{"formula": "Si-doped 2H-MoSe2 (P63/mmc) with 2.08% of Se sites substituted (6.7×10²⁰ cm⁻³)", "case": "neutral dopants periodically arranged in the layered bulk, cell fixed to the undoped r2SCAN+rVV10 one, spin-orbit interaction omitted", "xc": "LAK on r2SCAN+rVV10 geometries", "remark": "not checked against measurements; other states lie between the host-like edges", "computed change in Eg with doping (host-like valence edge to host-like conduction edge) [eV]": 0.069}
{"formula": "diamond (Fd-3m structure) in which germanium substitutes for 1.56% of the carbon atoms (2.8×10²¹ impurities per cubic centimeter)", "case": "periodically repeated neutral dopants, lattice constants fixed at the undoped r2SCAN values, no SOC", "xc": "LAK on r2SCAN geometries", "remark": "the same calculation in HSE06 missed its lab check", "computed change in Eg with doping (host-like valence edge to host-like conduction edge) [eV]": -0.250}
{"formula": "cubic ZnS (F-43m) with I/(I+S) = 3.12% (8.0×10²⁰ cm⁻³)", "case": "periodically repeated neutral dopants, lattice constants fixed at the undoped r2SCAN values, no SOC", "xc": "DFT (r2SCAN)", "remark": "the same calculation in HSE06 missed its lab check", "computed change in Eg with doping (host-like valence edge to host-like conduction edge) [eV]": -0.012}
{"formula": "CdTe (F-43m) with N on 3.12% of the Te sites (4.5×10²⁰ cm⁻³)", "case": "periodic array of neutral dopants, at the undoped r2SCAN+rVV10 lattice, no spin-orbit coupling", "xc": "LAK on r2SCAN geometries", "remark": "the same calculation in HSE06 missed its lab check", "computed change in Eg with doping (host-like valence edge to host-like conduction edge) [eV]": -0.239}
{"formula": "F-43m GaSb containing 2.7×10²⁰ cm⁻³ of Ge_Sb defects (1.56% of Sb sites)", "case": "regular array of uncharged dopant atoms, r2SCAN+rVV10-optimized cell of the undoped host, spin-orbit effects omitted", "xc": "DFT (r2SCAN)", "remark": "the same calculation in HSE06 missed its lab check", "computed change in Eg with doping (host-like valence edge to host-like conduction edge) [eV]": -0.019}
{"formula": "Mo-doped α-Ga2O3 (R-3c) with 6.25% of the Ga sites substituted (2.6×10²¹ cm⁻³)", "case": "periodically repeated neutral dopants, lattice constants fixed at the undoped r2SCAN values, no SOC", "xc": "DFT (r2SCAN)", "remark": "not checked against measurements; other states lie between the host-like edges", "computed change in Eg with doping (host-like valence edge to host-like conduction edge) [eV]": 0.287}
{"formula": "Te-doped GaAlAs2 (P-4m2, 1.4×10²¹ cm⁻³, 6.25% of As sites substituted)", "case": "neutral dopants arranged periodically in an ordered alloy, fixed undoped r2SCAN cell, without spin-orbit interaction", "xc": "DFT (r2SCAN)", "remark": "the same calculation in HSE06 missed its lab check", "computed change in Eg with doping (host-like valence edge to host-like conduction edge) [eV]": 0.030}
{"formula": "F-43m InP containing 6.1×10²⁰ cm⁻³ of Al_In defects (3.12% of In sites)", "case": "regular array of uncharged dopant atoms, r2SCAN+rVV10-optimized cell of the undoped host, spin-orbit effects omitted", "xc": "LAK on r2SCAN geometries", "remark": "the same calculation in HSE06 missed its lab check", "computed change in Eg with doping (host-like valence edge to host-like conduction edge) [eV]": 0.025}